First-principles data

Calculations on the C_i defect in β-silicon nitride (space group P63/m) (defect charge +3, Cs point symmetry) with RPBE at r²SCAN's lattice yield an average distance between the defect C atom and 3 neighboring N atoms of 1.440 Å.